| Formula | Space group | System | Theory | Remark | Result |
|---|---|---|---|---|---|
| A15 chromium | - | Ta_Cr (14-fold site), 1 in 32 | r2SCAN+SOC | doubtful: it includes the strain energy of another functional's geometry | substitutional energy 0.57 eV |
| (110)-oriented tetragonal Pd3NbZr4 surface | P4/mmm, tetragonal | 12.0 Å film | DFT (PBEsol) | - | work function Φ 3.92 eV |
| PbSn2Te3 | Immm | (010) surface, 12.7 Å film | SCAN+rVV10 | - | EA 3.63 eV |
| β-lead(II) oxide | - | Re_Pb, 1 in 16 | rVV10 | doubtful | substitutional energy 2.45 eV |
| CaRh2GaSi | I4mm | - | hybrid DFT (HSE06) | doubtful: it includes the strain energy of another functional's geometry | enthalpy of formation -1.01 eV/atom |
| orthorhombic PdRh2La2 | Immm, orthorhombic | - | DFT (PBEsol) | - | θD from elastic constants 177.5 K |
| tetragonal In4Pd5Hf | P4/mmm, tetragonal | neutral Vac_In (next to 6 In and 8 Pd), 40-atom cell | r2SCAN+SOC | - | DOS within ~0.4 eV of EF 0.399 states/eV per atom |
| KPF6 | R-3 | O substituting for F, 4.17% O | DFT (PBEsol) | - | net spin magnetisation per cell 1 μB; highest spin magnetic moment among all atomic sites 0.694 μB |